DFT results

## Bi$_3$InSn$_2$Se$_8$ (C2/m), Zr substituting for In, under the most favorable growth conditions for the defect
r2SCAN+rVV10 with HSE06 band edges results
formation energy (E$_F$ = E$_g$/2): 0.00 eV

## aluminium nitride (AlN), Ta substituting for Al, under the most favorable growth conditions for the defect
r2SCAN with HSE06 band edges results
formation energy (E$_F$ = E$_g$/2): 2.18 eV

## Mg$_3$ZnO$_4$ (Cmmm), vacancy on the Mg sublattice, Wyck. 2a, frac. coords. 0 0 0, most defect-favoring growth limit
r2SCAN with HSE06 band edges results
formation energy (E$_F$ = E$_g$/2): 0.93 eV

## 2H-tungsten(IV) sulfide (P6$_3$/mmc), O interstitial, under the most favorable growth conditions for the defect
r2SCAN+rVV10 with HSE06 band edges results
remark: further charges may be stable
formation energy (E$_F$ = E$_g$/2): 2.05 eV

## clinoenstatite (magnesium metasilicate) (P2$_1$/c), vacancy on the Mg sublattice, Wyckoff position 4e (0.24, 0.01, 0.46), at the chemical potential limit most favorable to the defect
r2SCAN with HSE06 band edges results
formation energy (E$_F$ = E$_g$/2): 1.32 eV

## rock-salt lanthanum monophosphide (Fm$\bar{3}$m), Ca substituting for La, under the most favorable growth conditions for the defect
r2SCAN+rVV10 with HSE06 band edges results
formation energy (E$_F$ = E$_g$/2): 0.71 eV

## marcasite-type RuSb2 (Pnnm), C on Sb's site, in the growth that favours it most
r2SCAN with HSE06 band edges results
remark: further charges may be stable
formation energy (E$_F$ = E$_g$/2): 3.17 eV

## barium cadmium tantalate (Ba$_3$CdTa$_2$O$_9$) (P$\bar{3}$m1), Ta-on-Cd antisite defect, under the most favorable growth conditions for the defect
r2SCAN with HSE06 band edges results
remark: further charges may be stable
formation energy (E$_F$ = E$_g$/2): -2.09 eV

## Cu$_2$BeSiTe$_4$ (I$\bar{4}$2m), Al substituting for Be, under the most favorable growth conditions for the defect
r2SCAN+rVV10 with HSE06 band edges results
remark: further charges may be stable
formation energy (E$_F$ = E$_g$/2): 0.60 eV

## CuSbS$_3$ (R$\bar{3}$), native Sb interstitial, under the most favorable growth conditions for the defect
r2SCAN+rVV10 with HSE06 band edges results
remark: further charges may be stable
formation energy (E$_F$ = E$_g$/2): 0.80 eV

## Hf$_2$N$_2$S (P$\bar{3}$m1), native Hf interstitial, under the most favorable growth conditions for the defect
r2SCAN with HSE06 band edges results
remark: further charges may be stable
formation energy (E$_F$ = E$_g$/2): 5.28 eV

## ullmannite-type BiIrSe, O substituting for Se, under the most favorable growth conditions for the defect
r2SCAN with HSE06 band edges results
formation energy (E$_F$ = E$_g$/2): 2.23 eV